DFT results

Q: What does r2SCAN give for Ga₅AlP₃As₃ (P3m1, trigonal)?
A: The lattice constant a is 3.934 Å and the lattice constant c is 19.28 Å.